{"compound": "ErAsTe", "space_group": "Pnma", "method": "DFT-r2SCAN", "energy of the cheapest swap of two unlike atoms [eV]": 1.16}
{"compound": "Rh7 Sn1", "space_group": "Fm-3m", "method": "DFT-r2SCAN", "energy of the cheapest swap of two unlike atoms [eV]": 0.39}
{"compound": "La3Tl", "space_group": "Pm-3m", "method": "DFT-r2SCAN", "energy of the cheapest swap of two unlike atoms [eV]": 1.06}
{"compound": "Ge2 Ru2 Y1", "space_group": "I4/mmm", "method": "DFT-r2SCAN", "energy of the cheapest swap of two unlike atoms [eV]": 3.18}
{"compound": "TbTcAl", "space_group": "Imma", "method": "DFT-r2SCAN", "energy of the cheapest swap of two unlike atoms [eV]": 0.24}
{"compound": "Al3 V1 Zr2", "space_group": "R-3m", "method": "DFT-r2SCAN", "energy of the cheapest swap of two unlike atoms [eV]": 1.04}
{"compound": "Ca1 Sn4 Te5", "space_group": "I4/mmm", "method": "r²SCAN+rVV10", "energy of the cheapest swap of two unlike atoms [eV]": 0.30}
{"compound": "Sr2CuAl7", "space_group": "I4/mmm", "system": "elements: metals", "method": "DFT-r2SCAN", "energy of the cheapest swap of two unlike atoms [eV]": 0.02}
{"compound": "Sb14 Se8 Te13", "space_group": "R-3", "method": "r²SCAN+rVV10", "energy of the cheapest swap of two unlike atoms [eV]": 0.98}
{"compound": "Ta3W", "space_group": "Immm", "method": "DFT-r2SCAN", "energy of the cheapest swap of two unlike atoms [eV]": 0.11}
{"compound": "Ag2 Te3 Zr1", "space_group": "C2/m", "method": "DFT-r2SCAN", "remark": "another defect is cheaper", "energy of the cheapest swap of two unlike atoms [eV]": 1.39}
{"compound": "Pb1 Sn1 Te2", "space_group": "R-3m", "method": "DFT-r2SCAN", "energy of the cheapest swap of two unlike atoms [eV]": 0.01}
{"compound": "MgCoAl4", "space_group": "Pmma", "method": "DFT-r2SCAN", "energy of the cheapest swap of two unlike atoms [eV]": 1.09}
{"compound": "CuPt-ordered GaAlAs2", "space_group": "R3m", "method": "DFT-r2SCAN", "energy of the cheapest swap of two unlike atoms [eV]": 0.00}
{"compound": "In1 Nd2 Te1", "space_group": "Cmcm", "method": "DFT-r2SCAN", "energy of the cheapest swap of two unlike atoms [eV]": 0.78}
{"compound": "As2 Ba2 Cd1", "space_group": "Cmc21", "method": "DFT-r2SCAN", "energy of the cheapest swap of two unlike atoms [eV]": 2.45}
{"compound": "Cu2MnSiTe4", "space_group": "I-42m", "method": "r²SCAN+rVV10", "energy of the cheapest swap of two unlike atoms [eV]": 0.22}
{"compound": "La1 Pd6 Si4", "space_group": "P-6m2", "system": "elements: metals", "method": "DFT (LDA)", "energy of the cheapest swap of two unlike atoms [eV]": 1.31}
{"compound": "Y6UO12", "space_group": "R-3", "method": "DFT-r2SCAN", "energy of the cheapest swap of two unlike atoms [eV]": 1.55}
{"compound": "HgGaSbTe", "space_group": "R3m", "method": "r²SCAN+rVV10", "energy of the cheapest swap of two unlike atoms [eV]": 0.12}
{"compound": "Er4Sb3", "space_group": "I-43d", "method": "r²SCAN+rVV10", "energy of the cheapest swap of two unlike atoms [eV]": 4.98}
{"compound": "Fe5 Pt1", "space_group": "Cmmm", "method": "DFT-r2SCAN", "energy of the cheapest swap of two unlike atoms [eV]": 0.16}
{"compound": "Ca1 Ge2 Mn2", "space_group": "I4/mmm", "system": "elements: metals", "method": "DFT-r2SCAN", "energy of the cheapest swap of two unlike atoms [eV]": 2.60}
{"compound": "As1 Ca1 Fe1 O5", "space_group": "P212121", "method": "r²SCAN+U", "energy of the cheapest swap of two unlike atoms [eV]": 1.90}
{"compound": "Hf4 In5 Mn2", "space_group": "Pbam", "system": "elements: metals", "method": "DFT-r2SCAN", "energy of the cheapest swap of two unlike atoms [eV]": 0.53}
{"compound": "Ag2 Cd1 In2 S5", "space_group": "C2221", "system": "elements: metals", "method": "DFT-r2SCAN", "energy of the cheapest swap of two unlike atoms [eV]": 0.29}
{"compound": "Ag2BeGeSe4", "space_group": "I-4", "method": "DFT-r2SCAN", "energy of the cheapest swap of two unlike atoms [eV]": 0.85}
{"compound": "B2 Fe1 Mn1", "space_group": "Pmc21", "system": "elements: metals", "method": "DFT-r2SCAN", "energy of the cheapest swap of two unlike atoms [eV]": 0.07}
{"compound": "Ag1 Hg2 In1 Te4", "space_group": "I-42m", "method": "r²SCAN+rVV10", "energy of the cheapest swap of two unlike atoms [eV]": 0.13}
{"compound": "B2 Fe1", "space_group": "Pnma", "method": "DFT-r2SCAN", "energy of the cheapest swap of two unlike atoms [eV]": 4.57}
{"compound": "Ag2 Hg1 Se4 Si1", "space_group": "Pmn21", "system": "elements: metals", "method": "r²SCAN+rVV10", "energy of the cheapest swap of two unlike atoms [eV]": 0.08}
{"compound": "Fe3 Ga3 Mn2", "space_group": "Pmmm", "method": "DFT-r2SCAN", "energy of the cheapest swap of two unlike atoms [eV]": -0.08}